Simulation summary

formula & symmetry & system & method & remark & result \\
\hline
amorphous SiO$_{2}$ slab carrying 4.1 F atoms per nm² of surface & - & etch step (*O)3SiF + CH3F(g) → (*O)2SiF2 + *OCH3 (CH3F breaking the Si-O back bond), at the Si that starts bonded to F at 1.56, O at 1.61, O at 1.62 and O at 1.64 Å, whose 1.61 Å bond breaks, 1.45 nm² cell & r2SCAN+rVV10 & one edge is a state of the slab's back; one patch of a glass that a learned potential made; one site of one small amorphous model; the surface is metastable, as it has a lower form & E$_{HOMO}$ − E$_{vac}$ of the slab before reaction -8.84 eV; LUMO level of the slab before the etch step (E$_{vac}$ = 0) -2.35 eV \\
monoclinic HfO2 & P21/c & Nb on Hf's site next to S on O's site, charge -1, spin 1, on the O site with 3 Hf at a mean 2.08 Å, about C1 symmetry, nucleus: Nb with 6 O at 2.16 to 2.25 Å and 1 S at 2.34 Å, part of the defect and with the most spin & r2SCAN on HSE06 geometries & not checked against measurements & ⁹³Nb NQCC 62.7 MHz \\